Computed values

Q: What does HISS give for an aluminum dopant on a titanium site (AlTi) in rutile (titanium dioxide) (spin magnetic moments of 2 and 1 μB in charge states +1 and 0, respectively) (remark: depends on the cell's size; the host also self-traps holes; from an extrapolated curve; such barriers missed their lab check, and real ones can be far lower)?
A: The classical hole-capture energy barrier from the crossing of the configuration-coordinate curves, initial charge 0 is 0.09 eV and the hole capture barrier from Marcus theory (initial charge state 0) is 0.08 eV.

Q: What does DFT-HSE06 give for a carbon dopant on an oxygen site (CO) in hexagonal lanthanum oxide [P-3m1] (net spin moment: 1 μB for charge +5, 0 μB for charge +4, metastable defect configuration for charge +5) (remark: it has rearranged away from the named sites; one charge is never the lowest (negative U); an unsure charge correction; the host also self-traps holes; such barriers missed their lab check, and real ones can be far lower)?
A: The classical hole-capture energy barrier from the crossing of the configuration-coordinate curves, initial charge +4 is 0.14 eV.

Q: What does DFT-HSE06 give for a strontium dopant on a hafnium site (SrHf) in polar orthorhombic hafnium oxide [Pca2<sub>1</sub>] (spin magnetic moments of 0 and 1 μB in charge states 0 and -1, respectively) (remark: a lower electronic state was found; one charge is never the lowest (negative U); such barriers missed their lab check, and real ones can be far lower)?
A: The classical hole-capture energy barrier from the crossing of the configuration-coordinate curves, initial charge -1 is 0.28 eV.

Task: estimate the DD-r2SCAN result for Pt on Si's site next to Te on Si's site in diamond cubic Si [Fd-3m] (net spin 0 μB at charge +2 and 1 μB at charge +1) (remark: from an extrapolated curve; such barriers missed their lab check, and real ones can be far lower).
Answer: electron capture barrier E<sub>b</sub> (classical, CCD, initial charge state q = +2) 1.29 eV

Q: What does DD-r2SCAN give for a copper dopant on a gallium site (CuGa) in cubic gallium arsenide (spin magnetic moments of 2 and 1 μB in charge states 0 and -1, respectively) (remark: from an extrapolated curve; such barriers missed their lab check, and real ones can be far lower)?
A: The classical hole-capture energy barrier from the crossing of the configuration-coordinate curves, initial charge -1 is 0.21 eV.

Task: estimate the DD-r2SCAN result for a silver dopant on an aluminum site (AgAl) in alpha-alumina (spin magnetic moments of 0 and 1 μB in charge states +2 and +1, respectively) (remark: a lower electronic state was found; such barriers missed their lab check, and real ones can be far lower).
Answer: classical hole-capture energy barrier from the crossing of the configuration-coordinate curves, initial charge +1 0.04 eV and hole capture barrier from Marcus theory (initial charge state +1) 0.02 eV

Task: estimate the DFT-HSE06 result for a vacancy of O next to interstitial H in HfZrO4 [Pc] (on the O site with 2 Hf + 2 Zr neighbours at a mean 2.19 Å, net spin 1 μB at charge 0 and 0 μB at charge -1, in a metastable form at charge 0) (remark: one charge is never the lowest (negative U); one vibration describes it poorly; such barriers missed their lab check, and real ones can be far lower).
Answer: electron capture barrier E<sub>b</sub> (classical, CCD, initial charge state q = 0) 0.00 eV and Marcus barrier for electron capture in charge state 0 0.01 eV

Task: estimate the DFT-HSE06 result for a zinc dopant on an indium site adjacent to a missing indium atom (ZnIn–VIn) in c-indium oxide (In sites: CN = 6 to O, d<sub>avg</sub> = 2.18 Å, and CN = 6 to O, d<sub>avg</sub> = 2.19 Å, M = 4 μB (q = +2), 3 μB (q = +1)) (remark: the same atoms are lower as another defect; the spin is unsure; the host also self-traps holes; from an extrapolated curve; such barriers missed their lab check, and real ones can be far lower).
Answer: classical hole-capture energy barrier from the crossing of the configuration-coordinate curves, initial charge +1 0.07 eV and hole capture barrier from Marcus theory (initial charge state +1) 0.08 eV

Q: What does DFT-r2SCAN give for Mg on B's site in BN [F-43m] (net spin 2 μB at charge +1 and 1 μB at charge 0) (remark: one charge would lose its carrier to a band; depends on the cell's size; such barriers missed their lab check, and real ones can be far lower)?
A: The classical hole-capture energy barrier from the crossing of the configuration-coordinate curves, initial charge 0 is 0.10 eV and the hole capture barrier from Marcus theory (initial charge state 0) is 0.10 eV.

Task: estimate the DFT-r2SCAN result for an antimony dopant on a cadmium site (SbCd) in sphalerite-type cadmium telluride (spin magnetic moments of 0 and 1 μB in charge states +1 and 0, respectively) (remark: one vibration describes it poorly; such barriers missed their lab check, and real ones can be far lower).
Answer: electron capture barrier E<sub>b</sub> (classical, CCD, initial charge state q = +1) 0.16 eV

Q: What does HISS give for Mg on Sn's site in rutile SnO2 [P42/mnm] (net spin 2 μB at charge 0 and 1 μB at charge -1) (remark: from an extrapolated curve; such barriers missed their lab check, and real ones can be far lower)?
A: The classical hole-capture energy barrier from the crossing of the configuration-coordinate curves, initial charge -1 is 0.01 eV.

Task: estimate the DFT-r2SCAN result for a beryllium dopant on a gallium site adjacent to a missing oxygen atom (BeGa–VO) in β-gallium oxide (4 O around the Ga site (mean 1.84 Å) and 3 Ga around the O site (mean 1.91 Å), M = 1 μ_B for charge 0, 0 μ_B for charge -1, charge -1 in its metastable form) (remark: one charge is never the lowest (negative U); the host also self-traps holes; from an extrapolated curve; such barriers missed their lab check, and real ones can be far lower).
Answer: classical hole-capture energy barrier from the crossing of the configuration-coordinate curves, initial charge -1 0.26 eV and hole capture barrier from Marcus theory (initial charge state -1) 0.30 eV

Task: estimate the DFT-r2SCAN result for a lithium dopant on a gallium site adjacent to an oxygen dopant on a nitrogen site (LiGa–ON) in wurtzite gallium nitride [P6<sub>3</sub>mc] (spin magnetic moments of 1 and 0 μB in charge states 0 and -1, respectively) (remark: such barriers missed their lab check, and real ones can be far lower).
Answer: electron capture barrier E<sub>b</sub> (classical, CCD, initial charge state q = 0) 0.71 eV

Q: What does HISS give for a phosphorus dopant on a silicon site adjacent to an oxygen self-interstitial (P<sub>Si</sub>–O<sub>i</sub>) in alpha-quartz silica (net spin moment: 0 μB for charge +1, 1 μB for charge 0, metastable defect configuration for charge 0) (remark: a lower electronic state was found; one vibration describes it poorly; from an extrapolated curve; such barriers missed their lab check, and real ones can be far lower)?
A: The electron capture barrier E<sub>b</sub> (classical, CCD, initial charge state q = +1) is 0.00 eV, the Marcus barrier for electron capture in charge state +1 is 0.01 eV and the hole capture barrier from Marcus theory (initial charge state 0) is 0.12 eV.

Q: What does HISS give for a manganese dopant on a silicon site (MnSi) in beta-silicon carbide (spin magnetic moments of 3 and 4 μB in charge states 0 and -1, respectively) (remark: the carrier changes its orbital on the way; from an extrapolated curve; such barriers missed their lab check, and real ones can be far lower)?
A: The electron capture barrier E<sub>b</sub> (classical, CCD, initial charge state q = 0) is 0.37 eV and the classical hole-capture energy barrier from the crossing of the configuration-coordinate curves, initial charge -1 is 1.69 eV.

Q: What does DFT-r2SCAN give for a niobium dopant on a gallium site (NbGa) in zinc-blende gallium phosphide [F-43m] (spin magnetic moments of 2 and 1 μB in charge states 0 and -1, respectively) (remark: the spin is unsure; such barriers missed their lab check, and real ones can be far lower)?
A: The electron capture barrier E<sub>b</sub> (classical, CCD, initial charge state q = 0) is 0.01 eV and the Marcus barrier for electron capture in charge state 0 is 0.01 eV.